According to r2SCAN+rVV10, C6H8Br2Cl4N4Pd (C2/c, #15) has a Pd 4d electron count per atom (filled states) of 8.8, an occupied Pd 4d band centre relative to the VBM of -1.38 eV, a C 2p electron count per atom (filled states) of 2.5, an occupied C 2p band centre relative to the VBM of -5.73 eV, a N 2p electron count per atom (filled states) of 3.5 and an occupied N 2p band centre relative to the VBM of -6.91 eV.
According to r2SCAN+U, BiMn2O6 (P-31m, #162) has a Bi 6s electron count per atom (filled states) of 1.4, an occupied Bi 6s band centre relative to the VBM of -8.94 eV, a Bi 6p electron count per atom (filled states) of 1.1, an occupied Bi 6p band centre relative to the VBM of -4.83 eV, a Mn 3d electron count per atom (filled states) of 4.8 and an occupied Mn 3d band centre relative to the VBM of -4.32 eV.
At the r2SCAN+rVV10 level, SrY6OsBr12 (R-3, #148) shows an Y 4d electron count per atom (filled states) of 1.8, a centroid of the occupied Y 4d PDOS (EF = 0) of -3.39 eV, an Os 5d electron count per atom (filled states) of 7.0, a centroid of the occupied Os 5d PDOS (EF = 0) of -2.45 eV, a Br 4p electron count per atom (filled states) of 5.4 and a centroid of the occupied Br 4p PDOS (EF = 0) of -5.21 eV.
At the DFT-r2SCAN level, Zr3Ru2Pd (P4/mmm, #123) shows a Zr 4d electron count per atom (filled states) of 2.9, a centroid of the occupied Zr 4d PDOS (EF = 0) of -2.82 eV, a Ru 4d electron count per atom (filled states) of 7.4, a centroid of the occupied Ru 4d PDOS (EF = 0) of -2.82 eV, a Pd 4d electron count per atom (filled states) of 9.2 and a centroid of the occupied Pd 4d PDOS (EF = 0) of -3.78 eV.